DFT results

1. a free-standing (111) film of 6 cation layers cut from monoclinic (P21/c) ZrO2, bare, doped with 1 Al for Zr and 1 interstitial H per 49 Å² cell, dopants in the middle layers: LDA on r2SCAN+rVV10 geometries (remark: not checked against measurements) Al doping energy ΔE with uptake of corundum Al2O3 and H2O and release of m-ZrO2 1.007 eV per Al, absolute change on doping in the vacuum-level difference between the two faces 0.16 eV